First-principles data

According to optB88-vdW//rev-vdW-DF2, the CH$_{3}$CH* + O* → CH$_{3}$C* + OH* step on the (111) surface of Ni (remark: not checked against measurements) has a ΔE$_{rxn}$ (species adsorbed separately) of -0.43 eV. At the PBEsol ΔSCF on r2SCAN+rVV10 geometries level, a Ta atom (bonded to 5 Cl, and to Ni of the surface) of intact adsorbed TaCl5 on bare NiAl(110) (coverage 1.08 per nm²) (remark: its lab check passed, but had no case like this; its calibration, in a metal, may not carry over; less sure for a transition metal in a compound) shows a Ta 4f7/2 BE (vs. E$_{F}$, one-point calibration to experiment) of 24.28 eV. At the RPBE//rev-vdW-DF2 level, a (210) slab of NiSi$_{2}$ (Fm$\bar{3}$m) (outer planes as cut: Si2/Ni/Si2/Ni at depths of 0.0/0.6/1.2/1.8 Å) (remark: not checked against measurements) shows a surface formation energy (at mid-range chemical potentials) of 1.04 J m-2. According to DD-PBE0 on HSE06 geometries, $\mathrm{Ti_{i}}$ in 4H-CSi (4H polytype, charge +1, spin 3/2, about C3v symmetry, nucleus: Si with 4 C at 1.86 to 1.97 Å and 1 Ti at 2.47 Å, 2.47 Å from the atom with the most spin, mean of 3 alike) (remark: the isotropic part lacks core polarization) has a ²⁹Si isotropic hf coupling (A$_{xx}$ + A$_{yy}$ + A$_{zz}$)/3 of 7.69 MHz and an axial component b of the ²⁹Si hyperfine tensor (A∥ = a + 2b) of 0.35 MHz.